According to r²SCAN+rVV10 with HSE06 band edges, S on P's site in CdInPS (space group R3m) has a trap level E_t − E_v (1+/0) of 1.56 eV and a trap depth E_c − E_t (1+/0) of 0.01 eV.
At the HSE06 level, the Si_As defect in titanium rhodium iridium arsenide (Ti2RhIrAs2) (space group #6) (Wyckoff site 1b, x = 0.62, y = 0.5, z = 0.38) shows a trap level E_t − E_v (0/1-) of 0.02 eV and a trap depth E_c − E_t (0/1-) of 1.71 eV.
At the r²SCAN+rVV10 with HSE06 band edges level, the O_Cl defect in InSb2S4Cl (space group #12) shows a trap level E_t − E_v (0/1-) of 0.01 eV and a trap depth E_c − E_t (0/1-) of 2.19 eV.
At the r²SCAN with HSE06 band edges level, the Vac_In defect in In6TeO12 (space group #148) (remark: further charges may be stable) shows a trap level E_t − E_v (0/2-) of 1.89 eV, a trap depth E_c − E_t (0/2-) of 0.98 eV, a trap level E_t − E_v (2-/3-) of 1.93 eV and a trap depth E_c − E_t (2-/3-) of 0.95 eV.